r²SCAN predicts that Nb2Au (I4/mmm) has an interband ε2 (3 eV) of 16 and an interband ε2 (5 eV) of 10.